We ran transition-state theory on optB88-vdW//r2SCAN+rVV10 (no better than guessing on published processes) on the initial uptake of MoO2Cl2 after the inhibitor butylphosphonic acid (100 Pa; a full layer wherever it stays) on uncovered Mo(110) compared with hydroxyl-covered monoclinic ZrO₂(1̄11), bridging OH density 4.5 nm⁻² (precursor at 10 Pa) (remark: r2SCAN+rVV10 missed its lab check on sticking probabilities; first steps on ideal surfaces, not a film's selectivity; this approach missed its lab check on selectivity; uptake on ZrO2 is rough) and found that its decadic logarithm of the uptake rate ratio r(Mo(110))/r(ZrO₂) at 250 °C is -20.8.